DFT results

1. MoW9Ta2 (P-3m1), (10-10) face, 11.6 Å thick film: HSE06 near-Fermi-level density of states (DOS, window half-width ≈ 0.2 eV) 0.376 states/eV per atom
2. ZnLa2Ca (Immm), (010) face, 10.8 Å thick film: LDA near-Fermi-level density of states (DOS, window half-width ≈ 0.2 eV) 1.317 states/eV per atom
3. Co3WTi2Ge3 (Amm2), (010) face, 5.2 Å thick film: r²SCAN near-Fermi-level density of states (DOS, window half-width ≈ 0.2 eV) 0.593 states/eV per atom, spin polarization near the Fermi level 24.21 %, largest on-site spin moment 1.581 Bohr magnetons
4. WScO4 (Cmmm), (010) face, 13.9 Å thick film: PBEsol near-Fermi-level density of states (DOS, window half-width ≈ 0.2 eV) 0.440 states/eV per atom